Q: What does r2SCAN give for the (100) surface of KRbS₄Sb₂ (space group C2, no. 5) (19.0 Å thick)?
A: The ionization energy is 4.89 eV.

Task: estimate the HSE12s result for a nanosheet of ordered In₀.₅Ga₀.₅Se (space group Pmma, no. 51) (2-layer).
Answer: ionization energy 6.15 eV

Q: What does LDA give for the (100) surface of CdCl₃FRb₂ (space group Immm, no. 71) (11.1 Å thick)?
A: The ionization energy is 6.14 eV.

Task: estimate the LDA result for the (100) surface of AsBaHMg (space group P4/nmm, no. 129) (11.0 Å thick).
Answer: ionization energy 3.46 eV

Task: estimate the PBEsol result for the (100) surface of ordered AlP₀.₄As₀.₆ (space group C2, no. 5) (17.7 Å thick).
Answer: ionization energy 4.86 eV

Q: What does LDA give for the (112̄0) surface of BeHSbSr (space group P3m1, no. 156) (4.2 Å thick)?
A: The ionization energy is 4.54 eV.

Q: What does PBEsol+D3(BJ) give for a nanosheet of CdFO₂Sb (space group P2₁/m, no. 11) (thickness 1 layer)?
A: The ionization energy is 6.12 eV.

Q: What does r2SCAN+D3(BJ) give for the (001) surface of orthorhombic yttrium indate (5.5 Å thick)?
A: The ionization energy is 6.13 eV.

Task: estimate the r2SCAN result for the (010) surface of AgBaBiSe₃ (space group P2₁/m, no. 11) (4.3 Å thick).
Answer: ionization energy 4.89 eV

Task: estimate the PBEsol result for the (100) surface of AgAlO2 (space group Pna21) (8.0 Å film).
Answer: ionization energy 5.56 eV

Task: estimate the PBEsol result for a thin (010)-oriented layer of chromic oxide (Cr₂O₃) (about 8 Å thick, with aluminum in place of the outermost chromium).
Answer: ionization energy 4.34 eV

Q: What does rVV10 give for a nanosheet of GaGeSe (space group R3̄m, no. 166) (2-layer)?
A: The ionization energy is 5.23 eV.

Q: What does r2SCAN give for the (110) surface of HgO₂Rb₂ (space group I4/mmm, no. 139) (5.8 Å thick)?
A: The ionization energy is 3.81 eV.

Q: What does r2SCAN+SOC give for the (112̄0) surface of IrKS₂ (space group R3m, no. 160) (5.5 Å thick)?
A: The ionization energy is 3.51 eV.

Q: What does r2SCAN give for a thin (100)-oriented layer of AgBS₂ (film thickness ~13 Å, plane indexed on the ordered lattice, O replacing the outermost S atoms)?
A: The ionization energy is 5.81 eV.

Task: estimate the HISS result for a nanosheet of PSYZn (space group R3̄m, no. 166) (2-layer).
Answer: ionization energy 7.12 eV